HgInAsSe (R3m) by r2SCAN+SOC (remark: The undoped crystal's own electrons and holes change the coefficient by 10 μV/K or more up to 10¹⁹ per cm³ at 300 K, up to 10¹⁹ at 600 K and up to 10²⁰ at 900 K, and the second set's often at heavier doping and lower temperature too. Those values, of which some even have their sign reversed, hang on the gap, and on giving electrons and holes the same relaxation time. r2SCAN can close a real gap) => thermoelectric power of the undoped crystal at 300 K -70 μV K⁻¹, thermoelectric power of the undoped crystal at 600 K -61 μV K⁻¹, thermoelectric power of the undoped crystal at 900 K -52 μV K⁻¹
black As by r2SCAN+SOC (remark: The undoped crystal's own electrons and holes change the coefficient by 10 μV/K or more up to 10¹⁹ per cm³ at 300 K, up to 10¹⁹ at 600 K and up to 10²⁰ at 900 K, and the second set's often at heavier doping and lower temperature too. Those values, of which some even have their sign reversed, hang on the gap, and on giving electrons and holes the same relaxation time. r2SCAN usually makes a gap too narrow. HSE06 gives these bands a gap of 0.28 eV) => S_c (undoped, 300 K) 25 μV K⁻¹, S_c (undoped, 600 K) 31 μV K⁻¹, S_c (undoped, 900 K) 32 μV K⁻¹
monoclinic BiInS₂Se (P2₁/m) by r2SCAN+SOC (remark: The undoped crystal's own electrons and holes change the coefficient by 10 μV/K or more up to 10¹⁸ per cm³ at 900 K, and the second set's often at heavier doping and lower temperature too. Those values hang on the gap, and on giving electrons and holes the same relaxation time. r2SCAN usually makes a gap too narrow. HSE06 gives these bands a gap of 1.35 eV) => S (undoped, highest-σ direction, 600 K) -600 μV K⁻¹, S (undoped, highest-σ direction, 900 K) -368 μV K⁻¹, Seebeck coeff. (intrinsic, 2nd most conductive direction, 600 K) 41 μV K⁻¹, Seebeck coeff. (intrinsic, 2nd most conductive direction, 900 K) 83 μV K⁻¹, zero-doping Seebeck coefficient at 600 K in the third most conductive principal direction -70 μV K⁻¹, zero-doping Seebeck coefficient at 900 K in the third most conductive principal direction 105 μV K⁻¹
orthorhombic Ba₂CaOSb₂Sr (Immm) by HSE06+SOC => thermoelectric power of the undoped crystal at 600 K -43 μV K⁻¹, thermoelectric power of the undoped crystal at 900 K -47 μV K⁻¹
monoclinic Cu₂SSe₃SiZn (Cm) by r2SCAN+SOC (remark: The undoped crystal's own electrons and holes change the coefficient by 10 μV/K or more up to 10¹⁸ per cm³ at 900 K, and the second set's often at heavier doping and lower temperature too. Those values hang on the gap, and on giving electrons and holes the same relaxation time. r2SCAN usually makes a gap too narrow. HSE06 gives these bands a gap of 1.75 eV) => S (undoped, highest-σ direction, 600 K) -503 μV K⁻¹, S (undoped, highest-σ direction, 900 K) -351 μV K⁻¹, Seebeck coeff. (intrinsic, 2nd most conductive direction, 600 K) -636 μV K⁻¹, Seebeck coeff. (intrinsic, 2nd most conductive direction, 900 K) -415 μV K⁻¹, zero-doping Seebeck coefficient at 600 K in the third most conductive principal direction -557 μV K⁻¹, zero-doping Seebeck coefficient at 900 K in the third most conductive principal direction -394 μV K⁻¹
orthorhombic ordered Mg₂.₅Zn₀.₅N₂ (Pmmn) by r2SCAN+SOC => thermoelectric power of the undoped crystal at 900 K -557 μV K⁻¹
tetragonal CuFSeSn (P4/nmm) by r2SCAN+SOC (remark: The undoped crystal's own electrons and holes change the coefficient by 10 μV/K or more up to 10¹⁸ per cm³ at 600 K and up to 10¹⁹ at 900 K, and the second set's often at heavier doping and lower temperature too. Those values, of which some even have their sign reversed, hang on the gap, and on giving electrons and holes the same relaxation time. r2SCAN usually makes a gap too narrow. HSE06 gives these bands a gap of 1.23 eV) => intrinsic a-axis thermopower at 600 K -110 μV K⁻¹, intrinsic a-axis thermopower at 900 K -77 μV K⁻¹, S_c (undoped, 600 K) -721 μV K⁻¹, S_c (undoped, 900 K) -542 μV K⁻¹
YSiTe3 (P-31m) by HSE06+SOC => intrinsic a-axis thermopower at 600 K -310 μV K⁻¹, intrinsic a-axis thermopower at 900 K -267 μV K⁻¹, S_c (undoped, 600 K) 821 μV K⁻¹, S_c (undoped, 900 K) 689 μV K⁻¹
orthorhombic CuInSe₃Zr (Cmcm) by r2SCAN+SOC (remark: The undoped crystal's own electrons and holes change the coefficient by 10 μV/K or more up to 10¹⁹ per cm³ at 600 K and up to 10²⁰ at 900 K, and the second set's often at heavier doping and lower temperature too. Those values hang on the gap, and on giving electrons and holes the same relaxation time. r2SCAN usually makes a gap too narrow. HSE06 gives these bands a gap of 0.78 eV) => S_c (undoped, 300 K) 489 μV K⁻¹, S_c (undoped, 600 K) 374 μV K⁻¹, S_c (undoped, 900 K) 303 μV K⁻¹
orthorhombic Ag₂GeO₃ (P2₁2₁2₁) by r2SCAN+SOC (remark: The undoped crystal's own electrons and holes change the coefficient by 10 μV/K or more up to 10¹⁹ per cm³ at 600 K and up to 10²⁰ at 900 K, and the second set's often at heavier doping and lower temperature too. Those values, of which some even have their sign reversed, hang on the gap, and on giving electrons and holes the same relaxation time. r2SCAN usually makes a gap too narrow. HSE06 gives these bands a gap of 1.29 eV) => thermoelectric power of the undoped crystal at 300 K -401 μV K⁻¹, thermoelectric power of the undoped crystal at 600 K -299 μV K⁻¹, thermoelectric power of the undoped crystal at 900 K -243 μV K⁻¹
CdIn4P4Se (R3m) by r2SCAN+SOC (remark: The undoped crystal's own electrons and holes change the coefficient by 10 μV/K or more up to 10¹⁸ per cm³ at 900 K, and the second set's often at heavier doping and lower temperature too. Those values hang on the gap, and on giving electrons and holes the same relaxation time. r2SCAN usually makes a gap too narrow. HSE06 gives these bands a gap of 1.24 eV) => thermoelectric power of the undoped crystal at 600 K -604 μV K⁻¹, thermoelectric power of the undoped crystal at 900 K -398 μV K⁻¹
monoclinic Ga₂InSb₃ (Cc) by HSE06+SOC => S (undoped, highest-σ direction, 300 K) -536 μV K⁻¹, S (undoped, highest-σ direction, 600 K) -267 μV K⁻¹, S (undoped, highest-σ direction, 900 K) -216 μV K⁻¹, Seebeck coeff. (intrinsic, 2nd most conductive direction, 300 K) -519 μV K⁻¹, Seebeck coeff. (intrinsic, 2nd most conductive direction, 600 K) -265 μV K⁻¹, Seebeck coeff. (intrinsic, 2nd most conductive direction, 900 K) -206 μV K⁻¹
tetragonal CSi₃ (P-4m2) by r2SCAN+SOC (remark: The undoped crystal's own electrons and holes change the coefficient by 10 μV/K or more up to 10²⁰ per cm³ at 300 K, up to 10²¹ at 600 K and up to 10²¹ at 900 K, and the second set's often at heavier doping and lower temperature too. Those values hang on the overlap, and on giving electrons and holes the same relaxation time. r2SCAN can close a real gap. HSE06 gives these bands no gap) => intrinsic a-axis thermopower at 300 K 22 μV K⁻¹, intrinsic a-axis thermopower at 600 K 50 μV K⁻¹, intrinsic a-axis thermopower at 900 K 70 μV K⁻¹, S_c (undoped, 300 K) -31 μV K⁻¹, S_c (undoped, 600 K) -34 μV K⁻¹, S_c (undoped, 900 K) -37 μV K⁻¹
tetragonal AgOPTh (P4/nmm) by HSE06+SOC => thermoelectric power of the undoped crystal at 300 K -102 μV K⁻¹, thermoelectric power of the undoped crystal at 600 K -63 μV K⁻¹, thermoelectric power of the undoped crystal at 900 K -44 μV K⁻¹
orthorhombic Ag₂S₃Si (Cmc2₁) by r2SCAN+SOC => thermoelectric power of the undoped crystal at 900 K -587 μV K⁻¹
orthorhombic As₄Cd₂Ge (Pnma) by r2SCAN+SOC (remark: The undoped crystal's own electrons and holes change the coefficient by 10 μV/K or more up to 10¹⁸ per cm³ at 600 K and up to 10¹⁹ at 900 K, and the second set's often at heavier doping and lower temperature too. Those values, of which some even have their sign reversed, hang on the gap, and on giving electrons and holes the same relaxation time. r2SCAN usually makes a gap too narrow. HSE06 gives these bands a gap of 0.66 eV) => S_c (undoped, 300 K) -417 μV K⁻¹, S_c (undoped, 600 K) -258 μV K⁻¹, S_c (undoped, 900 K) -186 μV K⁻¹